{"formula": "*Co(CO)3(NO) decomposition to *Co(CO)2(NO) + *CO over the Si-terminated (111) facet of CoSi2 already covered by 8.1 Cl adatoms per nm²", "case": "surface cell area 1.12 nm²", "xc": "RPBE//rev-vdW-DF2", "remark": "the surface itself rearranges; the clean surface's value is doubtful", "change in transition-state energy from the clean surface, with both energies relative to the gas [eV]": 0.69}
{"formula": "the reaction Ir(acac)(CO)2* → Ir(CH3C(O)CC(CH3)O)(CO)2* + H* on Ir(111) precovered with 11.2 Al per nm²", "case": "1.61 nm² cell, acac: acetylacetonate", "xc": "optB88-vdW//rev-vdW-DF2", "remark": "the same calculation in rev-vdW-DF2 missed its lab check on clean surfaces' barriers; the barrier may be far too high, as the path may not begin at the reactant's lowest pose; the surface itself rearranges; the search may have missed a lower arrangement of the layer; the barrier may be too low, as DFT didn't follow the whole path; it binds differently on the clean surface", "change in transition-state energy from the clean surface, with both energies relative to the gas [eV]": -1.01}
{"formula": "splitting of adsorbed HCN into adsorbed CH and one N adatom on the Si-terminated (112) face of tetragonal WSi2 precovered with nitrogen at an areal density of 12.1 atoms/nm²", "case": "surface cell area 1.24 nm²", "xc": "RPBE//rev-vdW-DF2", "remark": "the layer has a lower arrangement that the search missed; the barrier may be too high, as the path starts above the reactants' lowest state; the saddle has no imaginary mode on a rigid slab; the surface itself rearranges; counts from the reactant's rearranged layer; the top may be too high, as its layer is in a higher form than the reactant's; may include a further rebuilding of the surface; a lower path, on which other bonds change too, may exist; the barrier may be too low, as DFT didn't follow the whole path", "change in transition-state energy from the clean surface, with both energies relative to the gas [eV]": 0.61}
{"formula": "the reaction SiH3Cl* → SiH3* + Cl* on Ni/Si-terminated NiSi(111) precovered with 8.6 CO per nm²", "case": "1.16 nm² cell", "xc": "optB88-vdW//rev-vdW-DF2", "remark": "the same calculation in rev-vdW-DF2 missed its lab check on clean surfaces' barriers; the barrier may be too high, as the path starts above the reactants' lowest state; the surface itself rearranges; the layer rearranges into a higher form than its reference, and a lower one may exist; the clean surface was searched harder than the layer", "change in transition-state energy from the clean surface, with both energies relative to the gas [eV]": 1.41}
{"formula": "SiH4* ⟶ SiH3* + H* on a 6.3 nm⁻² Cl-precovered, Si-terminated PtSi(011) surface (b < a < c)", "case": "surface cell area 1.58 nm²", "xc": "r2SCAN+rVV10//rev-vdW-DF2", "remark": "the same calculation in rev-vdW-DF2 missed its lab check on clean surfaces' barriers; the surface itself rearranges; it binds differently on the clean surface", "change in transition-state energy from the clean surface, with both energies relative to the gas [eV]": 0.13}
{"formula": "the reaction Ru(C2H5)Cp(CO)2* → Ru(CH3CH)Cp(CO)2* + H* on Ru(0001) precovered with 5.0 C2H5 per nm²", "case": "1.59 nm² cell", "xc": "optB88-vdW//rev-vdW-DF2", "remark": "the same calculation in rev-vdW-DF2 missed its lab check on clean surfaces' barriers; the layer rearranges into a higher form than its reference, and a lower one may exist; the search may have missed a lower arrangement of the layer; it binds differently on the clean surface", "change in transition-state energy from the clean surface, with both energies relative to the gas [eV]": 1.63}
{"formula": "reaction Mo((CH3)3CN)2(N(CH3)2)2* → Mo((CH3)3CN)2(CH3NCH2)(N(CH3)2)* + H* on Si-terminated tetragonal MoSi2(112) precovered with 2.4 N(CH3)2 per nm²", "case": "surface cell area 1.65 nm²", "xc": "rev-vdW-DF2", "remark": "this method missed its lab check on clean surfaces' barriers; it binds differently on the clean surface", "change in transition-state energy from the clean surface, with both energies relative to the gas [eV]": 1.34}
{"formula": "*SiH3N(CH3)2 decomposition to *N(CH3)2 + *SiH3 over the Si-terminated (111) facet of NiSi2 already covered by 15.6 Ni adatoms per nm²", "case": "surface cell area 1.15 nm²", "xc": "RPBE//rev-vdW-DF2", "remark": "it binds differently on the clean surface; the clean surface's value is doubtful", "change in transition-state energy from the clean surface, with both energies relative to the gas [eV]": -0.49}
{"formula": "reaction AlI3* → AlI2* + I* on Al-terminated θ-CuAl2(001) precovered with 1.1 iPr-amd per nm²", "case": "1.83 nm² cell, iPr-amd: N,N'-diisopropylacetamidinate", "xc": "RPBE//rev-vdW-DF2", "remark": "the surface itself rearranges; the layer rearranges into a higher form than its reference, and a lower one may exist; the clean surface's value is doubtful; the clean surface's cell may differ in width", "change in transition-state energy from the clean surface, with both energies relative to the gas [eV]": 0.37}
{"formula": "the reaction MoO2Cl2* + Si* → MoO2Cl* + SiCl* on Si-terminated Mo3Si(110) precovered with 8.9 Si per nm²", "case": "1.35 nm² cell", "xc": "optB88-vdW//rev-vdW-DF2", "remark": "the same calculation in rev-vdW-DF2 missed its lab check on clean surfaces' barriers; the surface itself rearranges; the layer rearranges into a higher form than its reference, and a lower one may exist; a lower path, on which other bonds change too, may exist; further bonds break past the saddle", "change in transition-state energy from the clean surface, with both energies relative to the gas [eV]": 0.63}
{"formula": "the reaction MoOF4* → MoOF3* + F* on Mo(110) precovered with 23.2 B per nm²", "case": "1.12 nm² cell", "xc": "rev-vdW-DF2", "remark": "this method missed its lab check on clean surfaces' barriers; DFT didn't follow the whole path; it binds differently on the clean surface", "change in transition-state energy from the clean surface, with both energies relative to the gas [eV]": 3.00}
{"formula": "Si3H8* → SiH3SiHSiH3* + H* on Co/Si-terminated CoSi(100) with 1.9 (EtCp) per nm² already adsorbed", "case": "surface cell area 1.56 nm²", "xc": "optB88-vdW//rev-vdW-DF2", "remark": "the same calculation in rev-vdW-DF2 missed its lab check on clean surfaces' barriers; the barrier may be too high, as the path starts above the reactants' lowest state; the clean surface's cell may differ in width; the clean surface's value is doubtful", "change in transition-state energy from the clean surface, with both energies relative to the gas [eV]": 0.76}
{"formula": "reaction Ni(acac)2* + H* → Ni(acac)* + Hacac* on Al/Ni-terminated NiAl(110) precovered with 11.0 H per nm²", "case": "1.64 nm² cell, Hacac: acetylacetone (enol), acac: acetylacetonate", "xc": "rev-vdW-DF2", "remark": "this method missed its lab check on clean surfaces' barriers; a lower path, on which other bonds change too, may exist; only an estimate, as no saddle converged; the clean surface's cell may differ in width; the clean surface's value is doubtful; it binds differently on the clean surface", "change in transition-state energy from the clean surface, with both energies relative to the gas [eV]": 0.61}
{"formula": "reaction Rh(acac)(cod)* → Rh(CH3C(O)CHC(CH2)O)(cod)* + H* on Rh(211) precovered with 4.5 Si per nm²", "case": "1.78 nm² cell, acac: acetylacetonate, cod: 1,5-cyclooctadiene", "xc": "optB88-vdW//rev-vdW-DF2", "remark": "the same calculation in rev-vdW-DF2 missed its lab check on clean surfaces' barriers; the clean surface was searched harder than the layer; it binds differently on the clean surface", "change in transition-state energy from the clean surface, with both energies relative to the gas [eV]": 0.50}
{"formula": "HI* decomposition into H* + I* on aluminum/scandium-terminated Al3Sc(111) with 6.0 I per nm² already adsorbed", "case": "surface cell area 1.16 nm²", "xc": "rev-vdW-DF2", "remark": "this method missed its lab check on clean surfaces' barriers; it binds differently on the clean surface; the clean surface's value is doubtful", "change in transition-state energy from the clean surface, with both energies relative to the gas [eV]": 0.34}
{"formula": "reaction Ti(N(CH3)2)2Cl2* → Ti(CH3NCH2)(N(CH3)2)Cl2* + H* on Si-terminated C54-TiSi2(111) precovered with 13.9 H per nm²", "case": "surface cell area 1.36 nm²", "xc": "optB88-vdW//rev-vdW-DF2", "remark": "the same calculation in rev-vdW-DF2 missed its lab check on clean surfaces' barriers; the surface itself rearranges; may include a further rebuilding of the surface; it binds differently on the clean surface", "change in transition-state energy from the clean surface, with both energies relative to the gas [eV]": 1.01}
{"formula": "elementary step SiH2Cl2* → SiH2Cl* + Cl* on the Si termination of NbSi2(10-12) at 16.9 nm⁻² Nb precoverage", "case": "surface cell area 1.53 nm²", "xc": "RPBE//rev-vdW-DF2", "remark": "the layer has a lower arrangement that the search missed; the surface itself rearranges; the layer is metastable; the clean surface's value is doubtful; further bonds break past the saddle", "change in transition-state energy from the clean surface, with both energies relative to the gas [eV]": -2.54}
{"formula": "reaction Ru(tmm)(CO)3* → Ru(tmm)(CO)2* + CO* on Al-terminated RuAl(100) precovered with 14.9 Al per nm²", "case": "1.61 nm² cell, tmm: trimethylenemethane", "xc": "rev-vdW-DF2", "remark": "this method missed its lab check on clean surfaces' barriers; the saddle has no imaginary mode on a rigid slab; the surface itself rearranges; the layer is metastable; it binds differently on the clean surface", "change in transition-state energy from the clean surface, with both energies relative to the gas [eV]": -1.01}